Calculated properties

According to transition-state theory on r2SCAN+rVV10, trimethylindium adsorbed on a full inhibitor layer of (dimethylamino)trimethylsilane (bound by SiMe3(NMe2) + H* → SiC3H9* + C2H7N; 2.5 per nm²) on amorphous HfO2 film surface with an areal OH density of 6.7/nm² (1.19 nm² cell, gas at 10 Pa) (remark: not checked against measurements; one patch of a glass that a learned potential made; with estimated vibrations) has a log10(equilibrium coverage) of the molecularly adsorbed species at 250 °C, as a fraction of sites and with reactions neglected of -9.6.
At the transition-state theory on rev-vdW-DF2//r2SCAN+rVV10 level, the reaction Mo(CO)6 → Mo(CO)5* + CO* at a full inhibitor layer of (dimethylamino)dimethyl(octyl)silane (bound by SiMe2(nOct)(NMe2) → SiC12H28N* + ½ H2; 1.1 per nm²) on pristine (100) surface of TiN (1.78 nm² cell, gas at 10 Pa) (remark: not checked against measurements; from a constrained structure, not a true saddle; its electronic state is in doubt; with estimated vibrations) shows a log10 of the reverse rate constant in s⁻¹ at 250 °C of 12.4.
At the transition-state theory on rev-vdW-DF2//r2SCAN+rVV10 level, the reaction N-H* + Hf(MeCp)2Me(OMe) → N-Hf(MeCp)2(OMe)* + CH4 (Hf(MeCp)2Me(OMe) = methoxo(methyl)bis(methylcyclopentadienyl)hafnium) on α-cristobalite SiO2(101) with a surface NH2 density of 4.9 nm⁻² (1.63 nm² cell, gas at 10 Pa) (remark: this method missed its lab check on sticking probabilities; the slab has a lower form; the surface is metastable, as it has a lower form; with estimated vibrations) shows a common logarithm of the forward reaction rate coefficient (per second, from the adsorbed state) at 250 °C of -1.9.
According to r2SCAN+rVV10, Mo(CO)6 adsorbed on a full inhibitor layer of 1-octanethiol (bound by OctSH → C8H17S* + ½ H2; 6.1 per nm²) on clean tungsten (110) surface (1.48 nm² cell) has a nearest-neighbour distance from the molecule's O to inhibitor H of 2.67 angstrom, a height of the precursor Mo atom above the topmost heavy atom of the undisturbed layer of 4.3 angstrom and a sum of the Bader net atomic charges over the adsorbed molecule of -0.03 e.
At the r2SCAN+rVV10 level, the reaction [C4H9S]* + TiBr4 → Br* + [C4H9S]TiBr3 at a full inhibitor layer of butanethiol (bound by BuSH → C4H9S* + ½ H2; 6.1 per nm²), less one molecule per cell, on bare Cu(111) (1.48 nm² cell) shows a Bader charge of the reacting Cu atom at the transition state of 0.14 e, a Bader charge of the reacting S atom at the transition state of -0.42 e, a Bader charge of the reacting Ti atom at the transition state of 1.70 e and a Bader charge of the reacting Br atom at the transition state of -0.54 e.
At the transition-state theory on optB88-vdW//r2SCAN+rVV10 level, tetrakis(dimethylamido)hafnium adsorbed on a full inhibitor layer of butyltrihydroxysilane (bound by Si(nBu)(OH)3 → SiC4H11O3* + ½ H2; 5.1 per nm²) on clean ruthenium (0001) surface (1.57 nm² cell, gas at 10 Pa) (remark: not checked against measurements; with estimated vibrations) shows a log10(equilibrium coverage) of the molecularly adsorbed species at 250 °C, as a fraction of sites and with reactions neglected of -7.7.